Calculated properties

thulium nickel silicide TmNiSi2 in Cmcm, no. 63, (131) surface plane, top layer Ni, then Si
functional: DFT (r2SCAN)
surface energy σ: 1.47 J/m^2

CaZnF4 in I41/a, (101) surface, ending in F over Ca
functional: DFT (r2SCAN)
surface energy σ: 0.75 J/m^2

AgCu2PSe4(001) surface in I-42m, no. 121, top layer a half layer of Cu, then 2 Se
functional: DFT (r2SCAN)
surface energy σ: 0.30 J/m^2

cuprostibite (Cu2Sb), (101) surface plane, top layer Cu, then Cu and Sb
functional: DFT (r2SCAN)
surface energy σ: 0.90 J/m^2

RuIrF6 in R-3, (0001) surface, ending in half a plane of Ir over 3 F
functional: DFT (r2SCAN)
surface energy σ: 1.00 J/m^2

Sr4CoO6 in R-3c, (11-20) surface, ending in 2 Sr over 2 O
functional: r²SCAN+U
surface energy σ: 0.93 J/m^2

barium indium oxide Ba3In2O6 in I4/mmm, no. 139, (103) surface plane, top layer Ba, then 2 O
functional: DFT (r2SCAN)
surface energy σ: 0.98 J/m^2

Sc6N5 in C2/m, (131) surface, ending in Sc6N5 over Sc6N5
functional: DFT (r2SCAN)
surface energy σ: 1.37 J/m^2